compound	space group	system	functional	remark	relaxation volume in charge state -1 with the Fermi level at the valence band maximum [Å^3]	relaxation volume for q = -1, E_F at the CBM [Å^3]	change in formation energy per unit tensile biaxial strain in the (001) plane for charge state -1 with the Fermi level at the valence band maximum [meV/%]	strain coefficient of the formation energy for uniaxial stress along [100], tension positive, charge state q = -1, E_F = VBM [meV/%]
monoclinic hafnium(IV) oxide	P21/c	(Nb_{Hf} + Sr_{Hf}) complex, most favourable atomic arrangement for each defect charge	DD-r2SCAN	not checked against measurements	9.9	8.7	-235	-110